r2SCAN meta-GGA gives the (111) facet of L12 NbRh₃ (4.4 Å thick film) a mean nearest-neighbour (NN) spacing of 2.540 Å, a slab thickness between the outermost nuclei of 2.147 Å and a shortest nearest-neighbor distance of 2.540 Å.
r2SCAN meta-GGA gives the (110) facet of Ba₂PoMnO₆ (Fm3̄m) (11.6 Å thick film) (remark: not the ground state) a mean nearest-neighbour (NN) spacing of 2.060 Å, a slab thickness between the outermost nuclei of 11.11 Å and a shortest nearest-neighbor distance of 1.711 Å.